Calculations on ordered Sc0.4In0.6N in R3m, no. 160 with HISS yield a theoretical energy gap of 2.41 eV.
With r²SCAN+rVV10, we obtain for PdSe4Sn in P2/m, no. 10 (remark: doubtful: it includes the strain energy of another functional's geometry) a formation energy per atom of -0.39 eV per atom.